DFT results

Fe₆Pd₃PtNi₄ (P1); DFT-HSE06 (remark: doubtful: it includes the strain energy of another functional's geometry); formation energy referenced to the C2/m phases of Fe₃Pt₂Ni₂ and Fe₃Pd₂Ni₂ -10.91 meV atom⁻¹
Ag₄TiSe₄ (I-42m), Hf substitutional on Ti (HfTi), 1 in every 4 substituted; evGW0@PBEsol; calculated widest band gap in the vicinity of the Fermi level 1.524 eV; calculated gap between the highest occupied and lowest unoccupied levels 1.524 eV
Nb₂Ti₃C₅ (C2/m), (100) facet, 8.9-Å-thick slab; v2-sregTM; WF 3.98 eV
monoclinic ZrO₂, Ca substitutional on Zr (CaZr), 1 in every 8 substituted; mBEEF (remark: doubtful: it includes the strain energy of another functional's geometry); ΔE_sub 6.68 eV